First-principles data

At the HSE06 level, tetragonal Y₄Hf₃ in I4/mmm, No. 139 (+1% biaxial strain in the (001) plane) shows a strain energy Es of 2.050 meV atom⁻¹ and a mean in-plane stress σ∥ (positive = tensile) of 0.881 GPa.
At the PBEsol level, tetragonal TiCo₈ in I4/mmm, No. 139 (-2.4% uniaxial strain along [001], other dimensions held) (remark: doubtful) shows a strain energy Es of 6.478 meV atom⁻¹.
According to PET-MAD-S 1.6 (machine-learned potential), monoclinic Pb₃ZrTi₂O₉ in Pm, No. 6 (+0.8% uniaxial strain along [001]) has a strain energy Es of 0.391 meV atom⁻¹ and an axial stress under uniaxial loading (tensile positive) of 1.095 GPa.
According to MACE-MPA-0+D3(BJ) (machine-learned potential), orthorhombic In₅AlAs₄Sb₂ in Pmm2, No. 25 (+3.6% shear strain between [010] and [100]) has a strain energy Es of 1.309 meV atom⁻¹ and a shearing stress of 0.394 GPa.
At the MACE-MPA-0 (machine-learned potential) level, rhombohedral perovskite LaCuO₃ (-0.5% biaxial strain in the (0001) plane) shows a strain energy Es of 0.477 meV atom⁻¹ and a mean in-plane stress σ∥ (positive = tensile) of -1.295 GPa.
At the PET-OMat-S (machine-learned potential) level, monoclinic NiIrGe₂ in P2₁/c, No. 14 (-1.5% biaxial strain in the (001) plane) shows a strain energy Es of 4.610 meV atom⁻¹ and a mean in-plane stress σ∥ (positive = tensile) of -3.424 GPa.
At the MACE-MPA-0 (machine-learned potential) level, tetragonal Ti₄CuAl in P4/mmm, No. 123 (+1.5% biaxial strain in the (110) plane, other dimensions held) shows a strain energy Es of 5.782 meV atom⁻¹ and a mean in-plane stress σ∥ (positive = tensile) of 3.693 GPa.
At the SevenNet-l3i5 (machine-learned potential) level, D022 TaPd3 in I4/mmm (-0.5% biaxial strain in the (110) plane) shows a strain energy Es of 0.666 meV atom⁻¹ and a mean in-plane stress σ∥ (positive = tensile) of -1.365 GPa.
At the r2SCAN level, monoclinic Pb₇SnS₆Se₂ in C2/m, No. 12 (-1% biaxial strain in the (100) plane) shows a strain energy Es of 1.461 meV atom⁻¹ and a mean in-plane stress σ∥ (positive = tensile) of -0.835 GPa.
At the GFN1-xTB (tight binding) level, ZrIr7 in Fm-3m (+2% uniaxial strain along [110], other dimensions held) shows a strain energy Es of 6.337 meV atom⁻¹ and an axial stress under uniaxial loading (tensile positive) of 5.439 GPa.
According to PBEsol, SiN2 in Pa-3 (+2.4% biaxial strain in the (001) plane) has a strain energy Es of 20.02 meV atom⁻¹ and a mean in-plane stress σ∥ (positive = tensile) of 17.51 GPa.
According to GFN1-xTB (tight binding), monoclinic Ga₄NAs₃ in Cm, No. 8 (+1.5% shear strain between [010] and [100]) has a strain energy Es of 0.374 meV atom⁻¹ and a shearing stress of 0.384 GPa.